First-principles data

Formula & Functional & Remark & Nearest-neighbour distance to Cu at the preferred adsorption site [Å] & Perpendicular height over the clean surface's highest atom, in the most favorable site [Å] & Bader charge q in the most favorable site [e] & Magnitude of the Hirshfeld atomic spin population N↑ − N↓ of the adatom at the minimum-energy site [μB] \\
\hline
a single Ti adatom on Cu(110) under 1.5% of biaxial tension & r²SCAN+rVV10 & the adatom is metastable, as it's lower once it enters or rearranges the surface & 2.47 & 1.27 & 1.05 & 1.67 \\